| Compound | Space group | Theory | r2SCAN band gap with spin-orbit coupling [eV] |
|---|---|---|---|
| C4H6ClLiN2 | Pca21 | r2SCAN + SOC | 5.14 |
| AcBiSnO6 | P-31c | r2SCAN + SOC | 2.42 |